Simulation summary

r2SCAN+U gives Ca$_2$NiVO$_6$ (space group #11) a plasma energy of 1.77 eV, an RMS Fermi velocity of 2.88 ×10⁵ m/s, a ρλ of 47.6 ×10⁻¹⁶ Ω m², a ħω_p,min of 1.61 eV, a maximum plasma frequency of 1.90 eV and a product of bulk resistivity and mean free path (ρ$_{0λ}$) along the optimal axis of 38.4 ×10⁻¹⁶ Ω m². r2SCAN+rVV10 gives La6GeAs2Te3 (space group C2/m) a plasma energy of 3.32 eV, an RMS Fermi velocity of 6.05 ×10⁵ m/s, a ρλ of 27.7 ×10⁻¹⁶ Ω m², a ħω_p,min of 3.05 eV, a maximum plasma frequency of 3.49 eV and a product of bulk resistivity and mean free path (ρ$_{0λ}$) along the optimal axis of 25.5 ×10⁻¹⁶ Ω m².